{"compound": "CAl4Cl6O", "space_group": "R3m", "method": "HSE06+D3", "calculated band gap [eV]": 3.42}
{"compound": "tetragonal Cu4Ni3Ir", "space_group": "I4/mmm, No. 139", "system": "under 15 GPa pressure", "method": "PBEsol", "magnetization M [μB/atom]": 0.17}
{"compound": "nickeline (NiAs)", "space_group": "P63/mmc", "system": "+2.25% biaxial strain in the (0001) plane, other dimensions held", "method": "r2SCAN", "remark": "without LO-TO splitting", "maximum zone-center phonon frequency (no LO-TO splitting) [cm-1]": 278}
{"compound": "orthorhombic Pt5PdFe3Mn", "space_group": "Pmm2, No. 25", "system": "constrained to the MnFe3PdNi5 lattice", "method": "PBEsol", "remark": "doubtful", "longitudinal acoustic velocity (polycrystalline average) [km/s]": 6.584, "aggregate shear-wave velocity V_S [km/s]": 3.358, "Debye temperature Θ_D from the average sound velocity [K]": 499.9}
{"compound": "rhombohedral InLuO3", "space_group": "R3c, No. 161", "system": "constrained to the LuBiO3 lattice", "method": "HSE06", "electron effective mass [m0]": 0.29}
{"compound": "orthorhombic Ga2InBP4", "space_group": "Imm2, No. 44", "method": "HSE06", "calculated band gap [eV]": 1.19}
{"compound": "MgCdRh8Zn4Sn2", "space_group": "I4/mmm", "system": "on the lattice of MgCdRh8Zn4Ge2", "method": "r2SCAN+D3(BJ)-ATM+SOC", "average DOS within approximately ±0.4 eV of the Fermi level [states/eV per atom]": 0.304}
{"compound": "monoclinic copper niobate", "space_group": "C2/m, No. 12", "method": "r2SCAN", "remark": "not the ground state", "electron effective mass [m0]": 2.76}